DFT results

compound	symmetry	system	functional	remark	result
monoclinic magnesium tetraphosphide (MgP4)	P2_1/c	p-type conduction	r2SCAN + SOC	The undoped crystal's own electrons and holes change the coefficient by 10 μV/K or more up to 10¹⁹ per cm³ at 900 K, and the second set's often at heavier doping and lower temperature too. Those values hang on the gap, and on giving electrons and holes the same relaxation time. r2SCAN usually makes a gap too narrow. HSE06 gives these bands a gap of 1.20 eV	Seebeck coefficient at 300 K (doping 1e+18 per cm³) 438 μV/K; Seebeck coefficient at 300 K (doping 1e+19 per cm³) 255 μV/K; Seebeck coefficient at 300 K (doping 1e+20 per cm³) 152 μV/K; Seebeck coefficient at 300 K (doping 1e+21 per cm³) 57 μV/K
trigonal Sr3Te2S	P-3m1	n-type carriers	r2SCAN + SOC	-	Seebeck coefficient at 300 K (doping 1e+18 per cm³) -489 μV/K; Seebeck coefficient at 300 K (doping 1e+19 per cm³) -294 μV/K; Seebeck coefficient at 300 K (doping 1e+20 per cm³) -120 μV/K; Seebeck coefficient at 300 K (doping 1e+21 per cm³) -30 μV/K
MgBeS2	I-42d	holes	HSE06 + SOC	-	Seebeck coefficient at 300 K (doping 1e+18 per cm³) 582 μV/K; Seebeck coefficient at 300 K (doping 1e+19 per cm³) 388 μV/K; Seebeck coefficient at 300 K (doping 1e+20 per cm³) 216 μV/K; Seebeck coefficient at 300 K (doping 1e+21 per cm³) 90 μV/K
orthorhombic cesium octahydrotriborate (CsB3H8)	Cmcm	n-type carriers	r2SCAN + SOC	-	Seebeck coefficient at 300 K (doping 1e+18 per cm³) -530 μV/K; Seebeck coefficient at 300 K (doping 1e+19 per cm³) -335 μV/K; Seebeck coefficient at 300 K (doping 1e+20 per cm³) -166 μV/K; Seebeck coefficient at 300 K (doping 1e+21 per cm³) -105 μV/K
Mg2Rh5AlB2	P4/mbm	electrons	r2SCAN + SOC	The undoped crystal's own electrons and holes change the coefficient by 10 μV/K or more up to 10²¹ per cm³ at 300 K, up to 10²¹ at 600 K and up to 10²¹ at 900 K, and the second set's often at heavier doping and lower temperature too. Those values, of which some even have their sign reversed, hang on the overlap, and on giving electrons and holes the same relaxation time. r2SCAN can close a real gap	Seebeck coefficient at 300 K (doping 1e+18 per cm³) 9 μV/K; Seebeck coefficient at 300 K (doping 1e+19 per cm³) 9 μV/K; Seebeck coefficient at 300 K (doping 1e+20 per cm³) 9 μV/K; Seebeck coefficient at 300 K (doping 1e+21 per cm³) 10 μV/K
monoclinic zirconium dioxide	P2_1/c	n-type carriers	r2SCAN + SOC	-	Seebeck coefficient at 300 K (doping 1e+18 per cm³) -618 μV/K; Seebeck coefficient at 300 K (doping 1e+19 per cm³) -420 μV/K; Seebeck coefficient at 300 K (doping 1e+20 per cm³) -228 μV/K; Seebeck coefficient at 300 K (doping 1e+21 per cm³) -76 μV/K
cubic rubidium hexafluoroscandate (Rb3ScF6)	Fm-3m	n-type carriers	HSE06 + SOC	-	Seebeck coefficient at 300 K (doping 1e+18 per cm³) -412 μV/K; Seebeck coefficient at 300 K (doping 1e+19 per cm³) -220 μV/K; Seebeck coefficient at 300 K (doping 1e+20 per cm³) -73 μV/K
Ba2BiTaO6	C2/m	electrons	r2SCAN + SOC	-	Seebeck coefficient at 300 K (doping 1e+18 per cm³) -419 μV/K; Seebeck coefficient at 300 K (doping 1e+19 per cm³) -231 μV/K; Seebeck coefficient at 300 K (doping 1e+20 per cm³) -115 μV/K; Seebeck coefficient at 300 K (doping 1e+21 per cm³) -50 μV/K
monoclinic BiYSe3	P2_1/m	p-type conduction	HSE06 + SOC	-	Seebeck coefficient at 300 K (doping 1e+18 per cm³) 463 μV/K; Seebeck coefficient at 300 K (doping 1e+19 per cm³) 267 μV/K; Seebeck coefficient at 300 K (doping 1e+20 per cm³) 95 μV/K; Seebeck coefficient at 300 K (doping 1e+21 per cm³) 28 μV/K
triclinic Bi2BaF12	P-1	n-type carriers	HSE06 + SOC	-	Seebeck coefficient at 300 K (doping 1e+18 per cm³) -484 μV/K; Seebeck coefficient at 300 K (doping 1e+19 per cm³) -288 μV/K; Seebeck coefficient at 300 K (doping 1e+20 per cm³) -117 μV/K; Seebeck coefficient at 300 K (doping 1e+21 per cm³) -24 μV/K
hexagonal CsCaCO3F	P-62m	p-type conduction	HSE06 + SOC	The holes are so heavy that they may hop rather than move in bands, which the calculation assumes	Seebeck coefficient at 300 K (doping 1e+18 per cm³) 688 μV/K; Seebeck coefficient at 300 K (doping 1e+19 per cm³) 489 μV/K; Seebeck coefficient at 300 K (doping 1e+20 per cm³) 292 μV/K; Seebeck coefficient at 300 K (doping 1e+21 per cm³) 100 μV/K
zincblende cadmium oxide	-	p-type conduction	HSE06 + SOC	-	Seebeck coefficient at 300 K (doping 1e+18 per cm³) 663 μV/K; Seebeck coefficient at 300 K (doping 1e+19 per cm³) 466 μV/K; Seebeck coefficient at 300 K (doping 1e+20 per cm³) 273 μV/K; Seebeck coefficient at 300 K (doping 1e+21 per cm³) 104 μV/K
orthorhombic TiLu2O5	Cmcm	n-type carriers	r2SCAN + SOC	The electrons are so heavy that they may hop rather than move in bands, which the calculation assumes	Seebeck coefficient at 300 K (doping 1e+18 per cm³) -800 μV/K; Seebeck coefficient at 300 K (doping 1e+19 per cm³) -602 μV/K; Seebeck coefficient at 300 K (doping 1e+20 per cm³) -404 μV/K; Seebeck coefficient at 300 K (doping 1e+21 per cm³) -210 μV/K
trigonal MgAs2O6	P-31m	p-type conduction	HSE06 + SOC	-	Seebeck coefficient at 300 K (doping 1e+18 per cm³) 778 μV/K; Seebeck coefficient at 300 K (doping 1e+19 per cm³) 580 μV/K; Seebeck coefficient at 300 K (doping 1e+20 per cm³) 382 μV/K; Seebeck coefficient at 300 K (doping 1e+21 per cm³) 184 μV/K
perovskite lanthanum lutetium oxide	-	p-type conduction	r2SCAN + SOC	-	Seebeck coefficient at 300 K (doping 1e+18 per cm³) 688 μV/K; Seebeck coefficient at 300 K (doping 1e+19 per cm³) 491 μV/K; Seebeck coefficient at 300 K (doping 1e+20 per cm³) 305 μV/K; Seebeck coefficient at 300 K (doping 1e+21 per cm³) 153 μV/K
monoclinic InSbTe3	P2_1/m	n-type carriers	r2SCAN + SOC	The undoped crystal's own electrons and holes change the coefficient by 10 μV/K or more up to 10²⁰ per cm³ at 300 K, up to 10²⁰ at 600 K and up to 10²⁰ at 900 K, and the second set's often at heavier doping and lower temperature too. Those values hang on the overlap, and on giving electrons and holes the same relaxation time. r2SCAN can close a real gap. HSE06 gives these bands no gap	Seebeck coefficient at 300 K (doping 1e+18 per cm³) 0 μV/K; Seebeck coefficient at 300 K (doping 1e+19 per cm³) -5 μV/K; Seebeck coefficient at 300 K (doping 1e+20 per cm³) -52 μV/K; Seebeck coefficient at 300 K (doping 1e+21 per cm³) -30 μV/K